Simulation summary

MACE-MPA-0 (machine-learned potential) predicts that tetragonal LaOF (P4/nmm) (-1.2% uniaxial strain along [110]) has a strain-induced change in total energy of 1.234 meV/atom and a σ_uniaxial (tensile > 0) of -2.004 GPa.
Stillinger-Weber (force field) predicts that a sheet of WMoS2Te2 (+2.4% biaxial strain in its plane) has a strain-induced change in total energy of 12.37 meV/atom and an average in-plane stress (tensile positive) of 2.399 N/m.
PET-OMAD-S (machine-learned potential) predicts that SnPtCo₂O₄ (tin platinum cobalt oxide) (C2/m, monoclinic) (+0.8% isotropic strain within the (001) plane) has a strain-induced change in total energy of 1.530 meV/atom and a mean in-plane stress (negative in compression) of 2.838 GPa.
Stillinger-Weber (force field) gives Zn2SeTe (P3m1) (-3.6% uniaxial strain along [0001], other dimensions held) a strain-induced change in total energy of 11.54 meV/atom and a σ_uniaxial (tensile > 0) of -4.167 GPa.